Calculations on the (102) face of Na₂BeGeO₄ (P2₁/c) (outermost layer NaO, subsurface Na) with r2SCAN yield a surface energy σ of 0.75 J/m².

Calculations on the (010) face of CuZrF₆ (P-1) (outermost layer F, subsurface 2 F) with r2SCAN yield a surface energy σ of 0.23 J/m².

With r2SCAN+rVV10, we obtain for the (101) face of Sn₂Se₃ (Pnma) (outermost layer Sn, subsurface a half-occupied layer of Se and Se) a surface energy σ of 0.27 J/m².

With r2SCAN, we obtain for the (100) surface of Ca3Zn8 (Immm) (ending in Ca3Zn8 over Ca3Zn8) a surface energy σ of 0.86 J/m².

Calculations on the (010) face of double perovskite La₂ZnIrO₆ (outermost layer 2 O, subsurface La) with r2SCAN yield a surface energy σ of 1.38 J/m².

With r2SCAN, we obtain for the (001) face of Er₅Au₂Sb (I4/mcm) (outermost layer a half-occupied layer of Sb, subsurface 2 Er) a surface energy σ of 0.92 J/m².

Calculations on the (100) surface of CoGeS (P21/c) (ending in S over Co) with r2SCAN yield a surface energy σ of 1.13 J/m².

Calculations on the (10-1) surface of HfTiO4 (P2/c) (ending in O over HfTiO2) with r2SCAN yield a surface energy σ of 1.61 J/m².

Calculations on the (100) surface of TiTaC2 (P4/mmm) (ending in half a plane of TaC over TiC) with r2SCAN yield a surface energy σ of 2.62 J/m².

Calculations on the (20-1) face of Gd₂CoGe₂ (C2/m) (outermost layer Gd, subsurface GdGe) with r2SCAN yield a surface energy σ of 0.92 J/m².

With r2SCAN+U, we obtain for the (10-12) surface of CoAs2O6 (P-31m) (ending in O over As) a surface energy σ of 0.87 J/m².

With r2SCAN, we obtain for the (100) face of TbCu₄Au (F-43m) (outermost layer a half-occupied layer of Au, subsurface 2 Cu) a surface energy σ of 1.54 J/m².

With r2SCAN, we obtain for the (11-20) surface of Y3Pd4 (R-3) (ending in Pd over Y) a surface energy σ of 1.29 J/m².

With r2SCAN+rVV10, we obtain for the (010) face of C₇H₅LaO₇S (P-1) (outermost layer O, subsurface 2 H) a surface energy σ of 0.31 J/m².

With r2SCAN, we obtain for the (10-10) face of Rb₂PdC₂ (P-3m1) (outermost layer Rb, subsurface PdC₂) a surface energy σ of 0.24 J/m².

Calculations on the (101) surface of Mn2As (P4/nmm) (ending in As over Mn) with r2SCAN yield a surface energy σ of 1.27 J/m².

Calculations on the (001) face of HfBe (Cmcm) (outermost layer HfBe, subsurface HfBe) with r2SCAN yield a surface energy σ of 2.23 J/m².

Calculations on the (100) face of Heusler Ni₂TiGa (outermost layer a half-occupied layer of Ni, subsurface TiGa) with r2SCAN yield a surface energy σ of 2.46 J/m².

With r2SCAN+rVV10, we obtain for the (013) face of Ba₂ZnS₃ (Pnma) (outermost layer Zn, subsurface Ba) a surface energy σ of 0.53 J/m².

Calculations on the (100) face of RuPdAl₂ (P4/mmm) (outermost layer a half-occupied layer of RuPd, subsurface 2 Al) with r2SCAN yield a surface energy σ of 2.62 J/m².

With r2SCAN, we obtain for the (0001) surface of Dy5Tl3 (P63/mcm) (ending in half a plane of Dy over Dy3Tl3) a surface energy σ of 1.02 J/m².

Calculations on the (011) face of CsUZrTe₅ (Pmma) (outermost layer Te, subsurface U) with r2SCAN+rVV10 yield a surface energy σ of 0.44 J/m².

Calculations on the (01-1) face of Bi₆RuO₁₂ (P-1) (outermost layer Bi, subsurface O and O) with r2SCAN yield a surface energy σ of 0.31 J/m².

With r2SCAN, we obtain for the (110) face of BaPt₂Sb₂ (C2/m) (outermost layer Pt, subsurface BaPtSb) a surface energy σ of 0.64 J/m².

Calculations on the (001) surface of RuSi (C2/m) (ending in Si over Ru) with r2SCAN yield a surface energy σ of 1.81 J/m².

Calculations on the (001) face of LaMnSi (P4/nmm) (outermost layer La, subsurface Si) with r2SCAN yield a surface energy σ of 0.62 J/m².

With r2SCAN, we obtain for the (100) face of CaAuGa (Pnma) (outermost layer Ca, subsurface Ga) a surface energy σ of 1.03 J/m².

Calculations on the (100) face of Ba₄Sn₃O₁₀ (Cmce) (outermost layer a half-occupied layer of O, subsurface 2 O and Ba₄Sn₃O₄) with r2SCAN yield a surface energy σ of 0.88 J/m².

With r2SCAN, we obtain for the (103) face of La₃V₂N₆ (I4/mmm) (outermost layer La, subsurface 2 N) a surface energy σ of 1.50 J/m².

With r2SCAN, we obtain for the (01-13) face of Ca₃Cu₂Zn₂P₄ (P-3m1) (outermost layer Zn, subsurface P) a surface energy σ of 0.85 J/m².

Calculations on the (011) surface of β-ReCl4 (P2/c) (ending in Cl over Cl, Cl and Cl) with r2SCAN+rVV10 yield a surface energy σ of 0.13 J/m².

Calculations on the (10-10) face of CaZnOS (P6₃mc) (outermost layer a half-occupied layer of Zn₂O₂, subsurface CaS) with r2SCAN yield a surface energy σ of 0.67 J/m².